Calculated properties

With PBEsol, we obtain for a stack of monoclinic HfO2(010) between Mo(110) electrodes with 5.6 more O per nm² (heterointerface 1) (remark: one small model of the interface; the same calculation in HSE06 failed its lab check on electron barriers) a valence band offset between the electrode Fermi level and the oxide VBM of 2.92 eV.

Calculations on amorphous Al$_{2}$O$_{3}$ between (001)-oriented TaN electrodes (heterointerface 1) with r²SCAN (remark: one small model of the interface; the same calculation in HSE06 failed its lab check on electron barriers) yield a valence band offset between the electrode Fermi level and the oxide VBM of 3.94 eV.

Calculations on a stack of monoclinic HfO2(001) between Ti3AlC(001) electrodes (interface 1) with HSE06 (remark: one small model of the interface; run without spin; this method failed its lab check on electron barriers) yield a valence band offset between the electrode Fermi level and the oxide VBM of 4.83 eV.